Computed values

formula & symmetry & system & method & remark & electronic DOS in a window of about ±0.2 eV centered on the Fermi energy [states/eV per atom] \\
\hline
(11-20) PtAu$_{3}$ surface & R-3m, no. 166 & 4.3 Å thick & DFT (PBEsol) & doubtful & 0.798 \\
Nb$_{3}$W$_{4}$Mo$_{4}$ & - & slab model of the (100) surface, ~14 Å thick, indexed on the ordered crystal's axes, outermost W replaced by Ta & WC & - & 0.760 \\